[DFT (r2SCAN)] Al4N3As in Cm, monoclinic: E_form = -1.02 eV/atom